DFT results

According to r2SCAN, tetragonal AuPdSn4 in P4/mmm has a resistivity times mean free path, ρλ (along c) of 10.84 10⁻¹⁶ Ω m².

According to r2SCAN, trigonal RuTa2 in P-3m1 has a resistivity times mean free path, ρλ (along c) of 13.14 10⁻¹⁶ Ω m².

According to r2SCAN, trigonal CCuS2Ta2 in P3m1 has a resistivity times mean free path, ρλ (along c) of 125.6 10⁻¹⁶ Ω m².

At the r2SCAN level, LaRu2Ga2 in I4/mmm shows a resistivity times mean free path, ρλ (along c) of 11.68 10⁻¹⁶ Ω m².

At the r2SCAN level, rhombohedral Cu3Mg2Ni in R-3m (constrained to the Mg2IrCu3 lattice) (remark: doubtful: two programs disagree under PBEsol) shows a resistivity times mean free path, ρλ (along c) of 26.56 10⁻¹⁶ Ω m².

According to r2SCAN, tetragonal Au2BaY in P4/mmm has a resistivity times mean free path, ρλ (along c) of 13.67 10⁻¹⁶ Ω m².

At the PBEsol level, Zr2N in P42/mnm shows a resistivity times mean free path, ρλ (along c) of 8.600 10⁻¹⁶ Ω m².

At the r2SCAN level, hexagonal CaGa3Pd2 in P6/mmm shows a resistivity times mean free path, ρλ (along c) of 10.98 10⁻¹⁶ Ω m².

According to r2SCAN, tetragonal As2BaNi2 has a resistivity times mean free path, ρλ (along c) of 29.47 10⁻¹⁶ Ω m².

At the r2SCAN level, hexagonal Cd5Pt in P-62m shows a resistivity times mean free path, ρλ (along c) of 10.58 10⁻¹⁶ Ω m².

At the r2SCAN level, SrHfPt in P4/nmm shows a resistivity times mean free path, ρλ (along c) of 95.36 10⁻¹⁶ Ω m².

According to r2SCAN, rhombohedral Ga3Mg2Ru in R-3m has a resistivity times mean free path, ρλ (along c) of 19.09 10⁻¹⁶ Ω m².